DFT results

| compound | space group | case | theory | result |
|---|---|---|---|---|
| T2-V<sub>5</sub>B<sub>2</sub>Si | - | under uniaxial strain of -1% in the [110] direction | PBE | DOS within ~0.4 eV of E<sub>F</sub> 0.451 states/eV per atom; E<sub>strain</sub> 1.414 meV/atom; uniaxial stress (+ tensile, − compressive) -4.076 GPa |
| HfZrO<sub>4</sub> | P-4m2 | under uniaxial strain of -0.8% in the [110] direction | PBEsol | cell length a 3.559 angstrom; unit-cell parameter c 5.161 angstrom; mass per unit volume 8.479 g cm⁻³; average nearest-neighbor distance 2.064 angstrom; shortest Zr–neighbor distance in the first coordination shell 2.070 angstrom; d<sub>max</sub> from Zr to its first coordination shell 2.070 angstrom |